Computed values

(110) NbO5Ta surface (I41md, No. 109) / DFT-r2SCAN / surface energy σ: 1.22 J m⁻²